DFT results

We ran r2SCAN meta-GGA on Sn2 Y1 Zn1 (P4/mmm, tetragonal) and found that its product of resistivity and electron mean free path in the ab plane is 9.687 10⁻¹⁶ Ω m² and its out-of-plane (c-axis) ρλ product is 11.72 10⁻¹⁶ Ω m².
We ran r2SCAN meta-GGA on C11b Ti2Pd and found that its product of resistivity and electron mean free path in the ab plane is 10.25 10⁻¹⁶ Ω m² and its out-of-plane (c-axis) ρλ product is 14.14 10⁻¹⁶ Ω m².
When Au1 Ca1 Ga1 Sr1 (R3m, rhombohedral) is calculated with r2SCAN meta-GGA, the product of resistivity and electron mean free path in the ab plane is 18.57 10⁻¹⁶ Ω m² and the out-of-plane (c-axis) ρλ product is 18.94 10⁻¹⁶ Ω m².
We ran DFT (PBEsol) on CdSc2ZrO (P4/mmm) and found that its product of resistivity and electron mean free path in the ab plane is 17.39 10⁻¹⁶ Ω m², its out-of-plane (c-axis) ρλ product is 13.28 10⁻¹⁶ Ω m², its Hill-averaged Poisson ratio is 0.243, its longitudinal sound speed in the polycrystalline material is 6.019 km/s, its isotropic aggregate VS is 3.508 km/s and its elastic-constant Debye temperature TD is 450.2 K.
When Os1 Y1 (P6_3/mmc, hexagonal) is calculated with r2SCAN meta-GGA, the product of resistivity and electron mean free path in the ab plane is 45.90 10⁻¹⁶ Ω m² and the out-of-plane (c-axis) ρλ product is 6.604 10⁻¹⁶ Ω m².
We ran DFT (PBEsol) on Al2 Si1 Ti1 (I4/mmm, tetragonal) (lattice parameters set to ZrAl2Si values) and found that its product of resistivity and electron mean free path in the ab plane is 15.19 10⁻¹⁶ Ω m² and its out-of-plane (c-axis) ρλ product is 12.34 10⁻¹⁶ Ω m².
We ran DFT (PBEsol) on Hf2ZrInC (P4/mmm) and found that its product of resistivity and electron mean free path in the ab plane is 18.90 10⁻¹⁶ Ω m², its out-of-plane (c-axis) ρλ product is 16.83 10⁻¹⁶ Ω m², its Hill-averaged Poisson ratio is 0.268, its longitudinal sound speed in the polycrystalline material is 4.969 km/s, its isotropic aggregate VS is 2.796 km/s and its elastic-constant Debye temperature TD is 352.9 K.
When Ni1 Pt1 Ta1 Zn1 (I-4m2, tetragonal) is calculated with r2SCAN meta-GGA, the product of resistivity and electron mean free path in the ab plane is 10.53 10⁻¹⁶ Ω m² and the out-of-plane (c-axis) ρλ product is 52.12 10⁻¹⁶ Ω m².
We ran DFT (PBEsol) on HfS (P63/mmc) (on the lattice of TiS) and found that its product of resistivity and electron mean free path in the ab plane is 13.59 10⁻¹⁶ Ω m² and its out-of-plane (c-axis) ρλ product is 13.41 10⁻¹⁶ Ω m².
When Ge1 Ni1 (P4/nmm, tetragonal) is calculated with r2SCAN meta-GGA, the product of resistivity and electron mean free path in the ab plane is 14.61 10⁻¹⁶ Ω m² and the out-of-plane (c-axis) ρλ product is 11.32 10⁻¹⁶ Ω m².
When Ga2 Ir1 Ru1 Y1 (I-4m2, tetragonal) is calculated with DFT (PBEsol), the product of resistivity and electron mean free path in the ab plane is 22.13 10⁻¹⁶ Ω m², the out-of-plane (c-axis) ρλ product is 40.10 10⁻¹⁶ Ω m², the Hill-averaged Poisson ratio is 0.393, the longitudinal sound speed in the polycrystalline material is 4.292 km/s, the isotropic aggregate VS is 1.800 km/s and the elastic-constant Debye temperature TD is 233.5 K.
We ran r2SCAN meta-GGA on Ga1 Si1 Ta1 Zn1 (I-4m2, tetragonal) and found that its product of resistivity and electron mean free path in the ab plane is 13.56 10⁻¹⁶ Ω m² and its out-of-plane (c-axis) ρλ product is 20.64 10⁻¹⁶ Ω m².